First-principles data

DFT (PBE) predicts that Si2TeS3 in C2, No. 5 has a mean distance from S to its 2 nearest neighbours of 2.169 Å and a mean distance from Te to its 2 nearest neighbours of 2.519 Å.

optB88-vdW predicts that Ga2Ta3 in P4/mbm, No. 127 has a density of states within about 0.2 eV of the Fermi level of 0.334 states/eV per atom.

r2SCAN meta-GGA predicts that the (110) face of B2 IrAl (slab thickness = 12.7 Å) has a work function of 5.06 eV.

r2SCAN meta-GGA predicts that tellurium on the iodine site (Te_I) (3-fold site) in Cr5P4I4 in P3m1, No. 156 (1 in every 8 substituted) (remark: doubtful: it includes the strain energy of another functional's geometry) has a substitution energy of 0.86 eV.

DFT (PBE) predicts that K3Na in Fm-3m, No. 225 has a volume of 62.7 Å³ per atom.

DFT (PBEsol) predicts that Ti2SiGe in C2/m has a lowest optical phonon at the zone centre (negative if imaginary) of 80.58 cm⁻¹.

DFT-LDA predicts that neutral ruthenium on the titanium site (Ru_Ti) in Ti2TaRu3 in P4/mmm, No. 123 (24-atom host supercell) has a mean outward shift of the defect site's first shell of neighbours of 0.072 Å and a largest shift of a host atom of 0.204 Å.

DFT (PBEsol) predicts that Mg2PCl in P-6m2, No. 187 (remark: without LO-TO splitting) has a highest zone-center phonon frequency of 340 cm⁻¹.

DFT (PBE) gives a neutral vacant titanium site (Va_Ti) (12-fold site) in Ti5Te4 in I4/m, No. 87 (27-atom host supercell) a density of states within about 0.4 eV of the Fermi level of 0.900 states/eV per atom.

r²SCAN+D4 predicts that indium on the silver site (In_Ag) in AgAu in R-3m, No. 166 (1 in every 16 substituted) has a density of states within about 0.4 eV of the Fermi level of 0.270 states/eV per atom.

SevenNet-l3i5 (machine-learned potential) gives ZnInGaTe4 in I-4, No. 82 a bulk modulus of 28 GPa.

DFT (PBEsol) predicts that a neutral vacant sulfur site (Va_S) in wurtzite MgS ((0001)-oriented, in-plane biaxial strain of +1.6%, supercell size 36 atoms) has a mean outward shift of the defect site's first shell of neighbours of -0.204 Å and a largest shift of a host atom of 0.272 Å.

SCAN gives a sheet of AlBP2 an electron affinity of 3.53 eV.

rev-vdW-DF2 gives the (001) face of epsilon-FeSi (slab thickness = 8.9 Å) (remark: doubtful) a work function of 4.81 eV.

DFT (PBE) predicts that the (100) face of monoclinic Sc2O3 (slab thickness = 10.8 Å) (remark: doubtful: it includes the strain energy of another functional's geometry) has a surface energy of 1.12 J/m².

rSCAN predicts that the (001) face of lautite (CuAsS) (slab thickness = 8.1 Å) has a work function of 5.07 eV.